Calculated properties

Interstitial H in zinc-blende SiGe (F-43m) (an ordered alloy, net spin 0 μB at charge +1 and 1 μB at charge 0, in a metastable form at charge 0) was studied in DD-r²SCAN (remark: one charge is never the lowest (negative U)), where its mass-weighted displacement ΔQ between the charge states (+1/0) equals 1.02 amu^½ Å and its largest displacement of an atom between the charge states (+1/0) equals 0.07 Å.
A Ru-for-Al substitution (RuAl) in corundum (aluminum(III) oxide) (overall spin moment 2 μB when the defect charge is -3, 1 μB when it is -4, metastable arrangement when it is -3) was studied in DD-r²SCAN (remark: one charge is never the lowest (negative U); an unsure charge correction), where its mass-weighted displacement ΔQ between the charge states (-3/-4) equals 9.47 amu^½ Å and its largest displacement of an atom between the charge states (-3/-4) equals 1.19 Å.
Within HISS, a C interstitial defect (C(i)) in wurtzite aluminium nitride (overall spin moment 1 μB when the defect charge is -1, 0 μB when it is -2, metastable arrangement when it is -2) is found to have a mass-weighted displacement ΔQ between the charge states (-1/-2) of 2.32 amu^½ Å and a largest displacement of an atom between the charge states (-1/-2) of 0.30 Å.
Interstitial Rh in β-Si3N4 (P63/m) (net spin 0 μB at charge -1 and 1 μB at charge -2) was studied in DD-r²SCAN (remark: one charge is never the lowest (negative U)), where its mass-weighted displacement ΔQ between the charge states (-1/-2) equals 2.55 amu^½ Å and its largest displacement of an atom between the charge states (-1/-2) equals 0.19 Å.
Within HSE, the H–O complex (H(i)–O(i)) in indium gallium zinc oxide (InGaZnO4) (P2/m) (cation-ordered cell, M = 1 μB at charge +2, M = 0 μB at charge +1, metastable structure in charge state +1) (remark: the pair isn't bound at some charges) is found to have a mass-weighted displacement ΔQ between the charge states (+2/+1) of 4.23 amu^½ Å and a largest displacement of an atom between the charge states (+2/+1) of 1.18 Å.
Within HSE, V_N near the Si3N4/GaN interface on the polar faces of GaN (3.7 Å into amorphous Si3N4 from interface 1 (Ga face, (0001), of GaN), site bonded to 3 Si) (remark: one site in one model; the defect moves or rebonds away from this site; includes a wider rearrangement of the stack; this method missed its lab check; includes rebonding) is found to have a mass-weighted displacement ΔQ between the charge states (+1/-1) of 14.5 amu^½ Å.
Substitutional Pd (PdSi) in diamond cubic elemental silicon (Fd-3m) (total spin moment of 1 μB in the +1 charge state and 0 μB in the 0 charge state) was studied in r²SCAN (remark: the spin is unsure), where its mass-weighted displacement ΔQ between the charge states (+1/0) equals 3.09 amu^½ Å and its largest displacement of an atom between the charge states (+1/0) equals 0.18 Å.
Within HISS, the C–H complex (C(O)–H(i)) in baddeleyite-type hafnium(IV) oxide (O site with 3 Hf ligands, mean bond length 2.08 Å, net spin moment 0 μB when the charge is +3 and 1 μB when it is +2, metastable geometry at charge +3) (remark: it has rearranged away from the named sites; one charge is never the lowest (negative U)) is found to have a mass-weighted displacement ΔQ between the charge states (+3/+2) of 5.65 amu^½ Å and a largest displacement of an atom between the charge states (+3/+2) of 0.77 Å.
A missing C atom (VC) in 4H-carborundum (C k-site, spin moment 1 μB at q = +1, 0 μB at q = 0, not the ground-state structure at q = 0 but a metastable one) was studied in HISS, where its mass-weighted displacement ΔQ between the charge states (+1/0) equals 1.87 amu^½ Å and its largest displacement of an atom between the charge states (+1/0) equals 0.17 Å.
Within r²SCAN, As on N's site next to a vacancy of Ga in wurtzite GaN (P63mc) (net spin 0 μB at charge -1 and 1 μB at charge -2) (remark: the same atoms are lower as another defect; one charge is never the lowest (negative U)) is found to have a mass-weighted displacement ΔQ between the charge states (-1/-2) of 2.01 amu^½ Å and a largest displacement of an atom between the charge states (-1/-2) of 0.16 Å.
Within HSE, H interstitial near the nitrided SiO2/4H-SiC interface on the polar faces (defect 3.5 Å deep in amorphous SiO2 from interface no. 1, nitridated SiO2 on the Si face of (0001) 4H-SiC, bonding to 1 C at net charge +1 and 1 Si at -1) (remark: one site in one model; its depth differs with its charge; this method missed its lab check; includes rebonding) is found to have a mass-weighted displacement ΔQ between the charge states (+1/-1) of 12.6 amu^½ Å.
Within HISS, an As-for-Si substitution (AsSi) in low quartz (silicon(IV) oxide) (total spin moment of 0 μB in the +1 charge state and 1 μB in the 0 charge state) (remark: one charge is never the lowest (negative U)) is found to have a mass-weighted displacement ΔQ between the charge states (+1/0) of 5.35 amu^½ Å and a largest displacement of an atom between the charge states (+1/0) of 0.56 Å.
Within HISS, a vacancy of O next to interstitial H in bixbyite In2O3 (Ia-3) (net spin 0 μB at charge +3 and 1 μB at charge +2) (remark: one charge is never the lowest (negative U); the pair isn't bound at some charges) is found to have a mass-weighted displacement ΔQ between the charge states (+3/+2) of 2.67 amu^½ Å and a largest displacement of an atom between the charge states (+3/+2) of 0.13 Å.
missing O atom near the interface of amorphous Al2O3 with amorphous In3GaZn2O8 (3.3 Å deep in the a-Al2O3 layer measured from interface 1, bonded to 4 Al) was studied in HSE (remark: one site in one model; one charge is only metastable; not converged with the cell's size; a lower structure may be missing; this method missed its lab check; includes rebonding), where its mass-weighted displacement ΔQ between the charge states (+2/0) equals 13.9 amu^½ Å.
Within HSE, interstitial H near the interface of Si4O5N2 on Si(001) (0.5 Å into the amorphous Si4O5N2 from interface 1, bonded to 1 Si at charge +1, bonded to 1 Si at charge -1) (remark: one site in one model; one charge is only metastable; includes a wider rearrangement of the stack; a lower state of another sort isn't counted; the H stays a proton, with its electrons on the stack's own atoms; not converged with the cell's size; this method missed its lab check; includes rebonding) is found to have a mass-weighted displacement ΔQ between the charge states (0/-1) of 12.7 amu^½ Å.
Within HISS, a Te-for-O substitution (TeO) in β-gallium sesquioxide (at the O site with 3 Ga neighbors (average distance 1.91 Å), spin moment 0 μB in the +2 charge state and 1 μB in the +1 charge state) (remark: one charge is never the lowest (negative U)) is found to have a mass-weighted displacement ΔQ between the charge states (+2/+1) of 5.05 amu^½ Å and a largest displacement of an atom between the charge states (+2/+1) of 0.64 Å.